DFT results

When a (110)-oriented surface of Ni₂Si [Fm3̄m, no. 225] (5.6 Å thick layer) is calculated with r2SCAN, the work function is 4.76 eV. In the lab, Ni2Si (Pnma) shows a work function of 4.9 eV.

When a (110)-oriented surface of TiSnTe₄ [Imma, no. 74] (5.7 Å thick layer) is calculated with AM05, the work function is 4.75 eV.